Calculated properties

| formula | symmetry | functional | result |
|---|---|---|---|
| In3RhMg3Ge2 | P-62m, #189 | r2SCAN | Rh 4d partial density of states at the Fermi level per eV per Rh atom 0.23; In 5s partial density of states at the Fermi level per eV per In atom 0.054; In 5p partial density of states at the Fermi level per eV per In atom 0.25; Ge 4s partial density of states at the Fermi level per eV per Ge atom 0.019; Ge 4p partial density of states at the Fermi level per eV per Ge atom 0.60 |
| ZnZrSi | Pnma, #62 | r2SCAN | Zr 4d partial density of states at the Fermi level per eV per Zr atom 0.34; Zn 3d partial density of states at the Fermi level per eV per Zn atom 0.007; Si 3p partial density of states at the Fermi level per eV per Si atom 0.046 |
| Al4CoY2Ge2 | I4/mmm, #139 | r2SCAN | Y 4d partial density of states at the Fermi level per eV per Y atom 0.44; Co 3d partial density of states at the Fermi level per eV per Co atom 0.27; Al 3p partial density of states at the Fermi level per eV per Al atom 0.080; Ge 4s partial density of states at the Fermi level per eV per Ge atom 0.004; Ge 4p partial density of states at the Fermi level per eV per Ge atom 0.084 |
| GaSr4Sb4 | P42/nmc, #137 | r2SCAN+rVV10 | Sr 4d partial density of states at the Fermi level per eV per Sr atom 0.17; Ga 4s partial density of states at the Fermi level per eV per Ga atom 0.002; Ga 4p partial density of states at the Fermi level per eV per Ga atom 0.011; Sb 5s partial density of states at the Fermi level per eV per Sb atom 0.005; Sb 5p partial density of states at the Fermi level per eV per Sb atom 0.86 |
| LaPt2Al5 | Immm | r2SCAN | La 5d partial density of states at the Fermi level per eV per La atom 0.39; La 4f partial density of states at the Fermi level per eV per La atom 0.10; Pt 5d partial density of states at the Fermi level per eV per Pt atom 0.14; Al 3p partial density of states at the Fermi level per eV per Al atom 0.20 |
| Rb2AgCuBr4Cl2 | I4/mmm | r2SCAN+U+rVV10 | Ag 4d partial density of states at the Fermi level per eV per Ag atom 0.23; Cu 3d partial density of states at the Fermi level per eV per Cu atom 0.28; Br 4p partial density of states at the Fermi level per eV per Br atom 0.20; Cl 3p partial density of states at the Fermi level per eV per Cl atom 0.17 |
| Ti5GeSb2 | I4/mcm | r2SCAN | Ti 3d partial density of states at the Fermi level per eV per Ti atom 1.15; Ge 4s partial density of states at the Fermi level per eV per Ge atom 0.003; Ge 4p partial density of states at the Fermi level per eV per Ge atom 0.092; Sb 5s partial density of states at the Fermi level per eV per Sb atom 0.008; Sb 5p partial density of states at the Fermi level per eV per Sb atom 0.068 |
| IrLa4TeSe2 | P2/m, #10 | r2SCAN+rVV10 | La 5d partial density of states at the Fermi level per eV per La atom 0.89; La 4f partial density of states at the Fermi level per eV per La atom 0.092; Ir 5d partial density of states at the Fermi level per eV per Ir atom 0.18; Te 5s partial density of states at the Fermi level per eV per Te atom 0.003; Te 5p partial density of states at the Fermi level per eV per Te atom 0.072; Se 4p partial density of states at the Fermi level per eV per Se atom 0.077 |